DFT results

| Compound | Method | Remark | Adatom binding energy relative to the free atom (negative = bound) [eV] |
|---|---|---|---|
| Mo monomer on Cu(100) | r2SCAN+rVV10 | this method missed its lab check on metal adatoms | -2.670 |
| single Cu adatom on 1 ML pseudomorphic Au/W(110) | GGA-PBEsol | the same calculation in r2SCAN+rVV10 missed its lab check on metal adatoms; the added element's arrangement is assumed | -3.226 |
| single W adatom on 1 ML pseudomorphic Re/Ru(0001) | GGA-PBEsol | the same calculation in r2SCAN+rVV10 missed its lab check on metal adatoms; the added element's arrangement is assumed | -7.654 |
| isolated Cu adatom on Co(0001) with 25% Al in the top layer | RPBE | the same calculation in r2SCAN+rVV10 missed its lab check on metal adatoms; the added element's arrangement is assumed | -2.602 |